monoclinic Cl8 Na2 Pu1 Tl1 in #10
functional: r2SCAN+rVV10 shifted to the HSE06 gap
refractive index for 589 nm light polarised at an angle of 29° to the a-axis: 1.77
589 nm refractive index for polarization 32° off the c-axis: 1.88
refractive index n_b at 589 nm: 1.96

FePd15Cu4 in P4/mmm
functional: r²SCAN
magnetic moment: 0.0 μ_B/atom